Computed values

According to r2SCAN meta-GGA, Pd4Al3Ge (space group Im-3m) has a volume of 14 Å³ per atom. At the r²SCAN+U level, V$_3$As$_2$O$_9$ (space group P4bm, tetragonal) (remark: the magnetic order is undecided) shows a net spin moment of 0.1 μ_B/atom. At the r2SCAN meta-GGA level, a (001) slab of KBa$_3$MgTa$_3$N$_8$ (space group P2$_1$/c, monoclinic) shows an E$_{surf}$ of 1.2 J m⁻². At the r2SCAN meta-GGA level, Sc$_3$InO$_6$ (space group Ia$\bar{3}$, cubic) shows a G of 77 GPa and a tensile modulus of 201 GPa. According to r2SCAN meta-GGA, RbV$_3$O$_8$ (space group P2$_1$/m, monoclinic) has a bulk modulus B$_0$ of 32 GPa. At the r²SCAN+rVV10 level, CoTa$_2$F$_{12}$·2H$_2$O (space group P$\bar{1}$, triclinic) shows a crystal density of 4.43 g/cm³, a formation energy with respect to competing phases of 10 meV per atom and a cohesive energy per atom of 4.91 eV atom⁻¹. At the r²SCAN+rVV10 level, a (001) slab of NiRhBi$_4$ (space group P2/m, monoclinic) (spin-paired calculation) shows an E$_{surf}$ of 1.0 J m⁻². At the evGW0 level, MgAl$_2$Si$_{10}$O$_{24}$ (space group P1, triclinic) shows a calculated E$_g$ of 8.6 eV. At the r2SCAN meta-GGA level, a neutral O vacancy in CaGeO3 perovskite (space group Pnma) (O-rich) shows a formation energy E$_f$ of 4.9 eV. According to r²SCAN+rVV10, a (001) slab of Pt$_2$AgAu$_3$ (space group Cmcm, orthorhombic) has an E$_{surf}$ of 1.4 J m⁻². At the r2SCAN meta-GGA level, BaWS4 (space group Pnma) shows a volume of 28 Å³ per atom. At the r2SCAN meta-GGA level, LaScSb (space group I4/mmm) shows a maximum local moment m$_{max}$ of 0.66 μB, a magnetic polarization J of 0.24 T, an absolute spin polarisation at the Fermi level of 28 % and an energy change from FM to the most stable non-FM ordering of 6.8 meV per magnetic atom. According to r2SCAN meta-GGA, Ni$_2$PtIn$_2$Ga$_4$ (space group P$\bar{3}$m1, trigonal) has a calculated E$_g$ of 0.0 eV. At the r2SCAN meta-GGA level, Pt3IrS4 (space group Cmmm) shows a maximum local moment m$_{max}$ of 0.43 μB, a magnetic polarization J of 0.00 T, an absolute spin polarisation at the Fermi level of 0.00 % and an energy change from FM to the most stable non-FM ordering of -26 meV per magnetic atom. At the r2SCAN meta-GGA level, RbNaCaLu4O8 (space group Cmc21) shows a G of 63 GPa and a tensile modulus of 158 GPa. At the HSE06 hybrid DFT level, MgVO2 (space group P4/m) shows a maximum local moment m$_{max}$ of 2.19 μB, a magnetic polarization J of 0.00 T and an energy change from FM to the most stable non-FM ordering of -250 meV per magnetic atom.